- Zn and Ti co-doped wurtzite AlN (16.7% and 16.7% of cation sites, respectively), (0001) growth plane, -1% biaxial strain, one quasi-random Al₃₂Zn₈Ti₈N₄₈ simulation cell, free of domain walls: r2SCAN+rVV10 (remark: not checked against measurements) elastic stiffness C11 354 GPa, elastic stiffness C12 155 GPa, elastic stiffness C13 125 GPa, elastic stiffness C33 326 GPa, elastic stiffness C44 92 GPa
- β-Si₃N₄(0001) (6.0 NH₂ nm⁻², 6.0 NH nm⁻²) covered with 2.7 nm⁻² of adsorbed HCl, 1.50 nm² supercell: r2SCAN+rVV10 mean Bader charge (added Cl held by hydrogen bonds alone) -0.77 e
- anation of [Co(H₂O)₆]³⁺ by NO₃⁻ in aqueous medium to yield [Co(NO₃)(H₂O)₅]²⁺ and H₂O, ligand, in any protonation state: nitrate: r2SCAN-D4/SMD//B3LYP-D4 with 12 explicit outer waters (remark: the same calculation in ωB97M-V/SMD missed its lab check; the method's mean absolute error on like measurements is 1.9 log units) common logarithm of the equilibrium binding constant at 25 °C 3.3
- α-quartz SiO₂, As replacing O, charge +1, atom: Si with 3 O at 1.60 to 1.62 Å and 1 As at 2.34 Å, 2.3 Å from the defect: HSE06 ΔSCF on r2SCAN geometries (remark: such values missed their lab check; the ground state's spin is unsure; the frozen core may make Si's shifts 10 to 20% too large) Si 2p XPS chemical shift relative to the defect-free host 0.45 eV
- abstraction reaction GaF₃ + H → GaF₂ + HF in the gas phase: transition-state theory with Eckart tunneling on CCSD(T)//ωB97X-D3(BJ) (remark: this method's rates of abstraction were about tenfold off measurements; its basis overbinds saddles with such heavy atoms, so the barrier is probably too low) log10(k∞/cm³ molecule⁻¹ s⁻¹) at 100 °C -15.6, log10(k∞/cm³ molecule⁻¹ s⁻¹) at 200 °C -14.5, log10(k∞/cm³ molecule⁻¹ s⁻¹) at 300 °C -13.7, log10(k∞/cm³ molecule⁻¹ s⁻¹) at 400 °C -13.2
- H-covered Si0.5Ge0.5(001)-2×1, strained to the lattice of Si (−2.0%), reaction BH3(g) + H* → BH2* + H2(g) (exchange with a surface group; the two bonds swap partners) at a surface Si atom, 2.36 nm² cell: rev-vdW-DF2//r2SCAN+rVV10 (remark: not checked against measurements; one random arrangement of the alloy; other bonds change too) net reaction energy including product desorption, from separated reactants to separated products -0.17 eV, ΔE_rxn from the separated reactants to the adsorbed products, prior to desorption -0.22 eV, desorption energy of the gaseous product 0.04 eV
- gaseous ZrCpCl2, name: dichloro(cyclopentadienyl)zirconium: ωB97M-V//ωB97X-D3(BJ) (remark: a ground state's spin is unsure) weight of Zr-centered 4d orbitals in the relaxed anion's excess-electron orbital 71 %, weight of C-centered 2p orbitals in the relaxed anion's excess-electron orbital 15 %, weight of Cl-centered 3p orbitals in the relaxed anion's excess-electron orbital 8 %, excess-electron MO fraction outside the free atoms' occupied AO shells (optimized anion) 5 %, root-mean-square (RMS) radius of the orbital occupied by the extra electron in the geometry-optimized anion 1.8 Å
- amorphous oxide with a metal composition of In:Ga:Zn = 1:1:4, Ga atom (bonded to 4 O; 3.99 Å from the defect) at an O vacancy (charge +2; the missing O was bonded to 4 Zn; nearest metals Zn at 2.0 Å, Zn at 2.1 Å, Zn at 2.2 Å, Zn at 2.8 Å and Zn at 3.3 Å): LAK on r2SCAN geometries (remark: such values missed their lab check; a learned potential made the glass) ⁷¹Ga quadrupolar coupling constant C_Q 6.7 MHz
- [Zn(HO₂)(H₂O)₅]⁺(aq), octahedral, singlet, ligand bound by 1 O, protonated at O; ligand, in any protonation state: peroxide: B3LYP-D4/C-PCM with no outer waters bond length r(O-H) at the H bearing the most positive charge 0.971 Å, zero-point energy 362.8 kJ/mol, coordination number of Zn 6
- the Σ67 (776)[1-10] symmetric tilt grain boundary in bcc Ta: r2SCAN (remark: not checked against measurements; may depend on the cell's size) interfacial work of separation 4.43 J m-2
- hydrogen-passivated silicon (111) surface outside the reaction site, reaction NH3(g) → NH2* + H* (dissociative adsorption) at two neighbouring top atoms (bare Si and bare Si), 1.15 nm² supercell: r2SCAN+rVV10 (remark: not checked against measurements) adsorption energy prior to reaction, negative for binding -1.42 eV, ΔE_rxn from the separated reactants to the product -2.55 eV
- SbCl(SH) + Cl⁺ + 2e⁻ channel in the electron ionization of gas-phase SbCl₂(SH): PBE0-D3(BJ)//ωB97X-D3(BJ) (remark: not checked against measurements) thermochemical threshold at 0 K 16.31 eV
- gas-phase dissociative ionization e⁻ + HfCp2Me2 → HfCpMe2 + Cp⁺ + 2 e⁻: ωB97M-V//ωB97X-D3(BJ) (remark: not checked against measurements) thermochemical threshold at 0 K 12.85 eV
- polar orthorhombic (Pca21) Hf₀.₅Zr₀.₅O₂ with Al on 6.25% of the cation sites and compensating vacancies on 1.56% of the O sites, film orientation (111), biaxial strain 0%, alloy model: one Hf₁₅Zr₁₅Al₂O₆₃ SQS, domain state: single, tensor axes: 1 = long axis, 3 = P direction from the fluorite reference: r2SCAN+rVV10 (remark: not checked against measurements) elastic stiffness C44 73 GPa, elastic stiffness C55 59 GPa, elastic stiffness C66 102 GPa
- NbCl₅/NiAl(110), clean surface, molecular adsorbate, areal density 1.08 nm⁻²: rev-vdW-DF2 (remark: the same calculation in r2SCAN+rVV10 missed its lab check) adsorbate binding energy Eb (more negative = stronger binding) -1.99 eV
- one HCl molecule on free-standing monolayer h-BN with a ten-atom hole (two fused rings) whose 8 rim atoms each carry one H, through-sheet diffusion saddle point, relaxed defect differs above and below, one side chosen as upper: r2SCAN+rVV10 wavenumber of the guest's highest vibration in the harmonic approximation (sheet immobilised) 2822 1/cm, harmonic wavenumber ν̃ of the 2nd highest guest mode (rigid membrane) 332 1/cm, 3rd highest harmonic normal-mode frequency of the guest with all host atoms frozen 285 1/cm, adsorbate harmonic frequency with the sheet frozen (4th highest mode) 142 1/cm
- HfSiO₄ (space group No. 141), La replacing Si: r2SCAN with HSE06 band edges + a polaron self-interaction correction (remark: a charge may not be stable; this method missed its lab check on levels) ZPL of the conduction-band-to-defect transition (initial charge state 0) 4.70 eV, reorganization energy for electron capture by the q = 0 defect 1.40 eV, average phonon energy for electron capture in charge state 0 85 meV, S (Huang–Rhys, lower bound) for e⁻ capture at q = 0 16.4, classical barrier for electron capture by multiphonon emission at a center of charge 0 1.94 eV, FWHM at room temperature of the luminescence from electron capture by a centre of charge 0 0.84 eV
- non-crystalline In-Ga oxide of metal composition In:Ga = 1:5, O atom (neighbours Ga at 1.81 Å (which has 4 O), In at 2.13 Å (5 O), In at 2.13 Å (6 O); 2.44 Å from the defect) at interstitial H (charge 0; as H on metal; nearest metals Ga at 2.2 Å, In at 2.8 Å, Ga at 2.8 Å, Ga at 3.0 Å and Ga at 3.1 Å): r2SCAN (remark: a learned potential made the glass; the structure isn't a minimum in HSE06; this form is never the stable one in HSE06) ¹⁷O isotropic hyperfine coupling constant -27.7 MHz, ¹⁷O hyperfine tensor eigenvalue closest to zero -12.5 MHz, intermediate-magnitude principal component of the oxygen-17 hyperfine interaction -12.9 MHz, ¹⁷O hyperfine principal value (largest in magnitude) -57.9 MHz
- aqueous-phase H₂PO₄⁻ attack cleaving the Ti–N linkage of the Ti(OH)₃-NHTi(OH)₃ cluster representing an oxidized titanium nitride surface, 3 additional explicit waters, etchant concentration 1 mol/L, via initial coordination of the entering group to the metal: PBE0-D3(BJ)/SMD//B3LYP-D4 (remark: this method missed its lab check; includes the metal's uptake of water; the metal may hold too few waters; forms with a further bridge, which can be much lower, were left out) G_rel of the reactant complex (RC) at 25 °C, with the infinitely separated reactants set to zero -17.5 kJ/mol, G_rel of the 1st TS (forming Ti–O bond, 25 °C, zero at separated reactants) -14.9 kJ/mol, free energy at 25 °C of the intermediate with the bond unbroken and a new non-aqua ligand on the metal centre, relative to the isolated reactants -55.5 kJ/mol, Gibbs free energy of TS2 (Ti–N bond cleavage) relative to the separated reactants at 25 °C -31.7 kJ/mol, product-complex free energy at 25 °C, referenced to the free reactants -92.7 kJ/mol
- Si at the (10-12)[1-210] symmetric tilt grain boundary in hcp Ru, substituting for Ru, 2.92 solute atoms per nm²: LAK + Landauer transport (remark: the same calculation in r2SCAN missed its lab check on pure metals' clean boundaries; may not be converged) segregation-induced change in GB specific resistance 0.015 fΩ m², RA 0.566 fΩ m², average electron reflection coefficient 49.7 %, G/A (Landauer) 0.8781 ×10¹⁵ S/m²
- clean (111) surface of copper, reaction HfCp(NMe2)3 → C11H22HfN3* + H* (by C-H scission; HfCp(NMe2)3 = (cyclopentadienyl)tris(dimethylamido)hafnium) at a full inhibitor layer of methanesulfonic acid (bound by MeSO3H → CH3SO3* + ½ H2; 5.4 per nm²), less one molecule per cell,, 1.48 nm² surface unit cell, gas-phase pressure of 10 Pa: transition-state theory on r2SCAN+rVV10 (remark: not checked against measurements; an unconfirmed saddle; assumes that the H is carried off; the inhibitors move aside, over an unknown barrier; the reference layer relaxed to a lower form; with estimated vibrations) log10 of the net rate per site in s⁻¹ at 150 °C, for this reaction in the absence of competing ones 0.8, log10 of the net rate per site in s⁻¹ at 250 °C, for this reaction in the absence of competing ones 0.2, log10 of the net rate per site in s⁻¹ at 350 °C, for this reaction in the absence of competing ones -0.2
- neutral Fe atom interacting with a neutral Sn atom in vacuum, lowest state found, referenced to the free atoms: scalar-relativistic r2SCAN (remark: not checked against measurements) energy relative to the separated atoms at R = 2.2 Å -1.797 eV
- InGaZnO₄ (amorphous, low density, 5.53 g/cm³), O atom (bonded to 1 In, 1 Ga and 1 Zn at 1.82 to 2.05 Å), sample 2, generated by quenching, no defect introduced: r2SCAN with semicore states (remark: such values missed their lab check; a learned potential made the glass) ¹⁷O quadrupole coupling C_Q (eQV_zz/h) 4.62 MHz
- gaseous Pt(acac)2⁻, anion of: bis(acetylacetonato)platinum: ωB97M-V//ωB97X-D3(BJ) ground-state spin multiplicity (2S + 1) 2